First-principles data

Mn₄N in Pm-3m (+1.6% uniaxial strain along [111]) was studied in DFT-PBEsol (remark: doubtful), where its DOS near E_F (about ±0.2 eV) equals 0.972 states/eV per atom, its degree of spin polarisation around E_F equals 58.72 %, its largest local spin magnetic moment μ_spin equals 3.084 Bohr magnetons, its ΔE vs. the undeformed cell equals 2.762 meV atom⁻¹ and its applied uniaxial stress (σ > 0 for tension) equals 5.421 GPa. In the lab, unstrained Mn4N (ε, Pm-3m) shows an ordered moment of 3.85 μB (for Mn, 77 K, corner site Mn I (0,0,0), neutron diffraction).
Within SevenNet-0 (machine-learned potential), Zr4HfSiN2 in P-6m2 (on the lattice of Ti4HfSiN2) is found to have a modulus of rigidity (Hill average) of 29.04 GPa, a modulus of elasticity (Hill average) of 83.58 GPa, a second-order elastic constant C11 of 259.1 GPa, a second-order elastic constant C12 of 222.2 GPa, a second-order elastic constant C13 of 209.4 GPa and a second-order elastic constant C33 of 261.2 GPa.
Within MACE-MPA-0 (machine-learned potential), Zr₂Rh₄CoNi in Cmmm is found to have an E_f of -0.56 eV atom⁻¹.
Within DFT-PBEsol, ScCo2 in Fd-3m is found to have a mass density of 6.952 g/cc, an average nearest-neighbor distance of 2.534 Å, a length of lattice vector a of 6.776 Å and an average distance from the Sc site to its 16 nearest neighbors of 2.840 Å. In experiments on it, a = 6.928 Å (MgCu2 type).